Computed values

| crystal | symmetry | experiment | functional | static dielectric constant |
|---|---|---|---|---|
| fluorite-type SrCl2 | Fm-3m | static permittivity = 9.2 (fluorite, 298 K) | r2SCAN+rVV10 | 7.0 |